RPBE at r2SCAN's lattice predicts that a H–vacancy defect pair (H_i–V_O) in α-quartz silicon(IV) oxide (P3221, #154) (charge -1, C1 symmetry, local vibrational mode: the highest of 2, mainly a stretch of Si-H) has a harmonic wavenumber of 1986 cm-1.